{"formula": "CeLaLi2O2Se2", "sg": "P4mm, no. 99", "xc": "r2SCAN meta-GGA", "formation energy [eV/atom]": -2.66}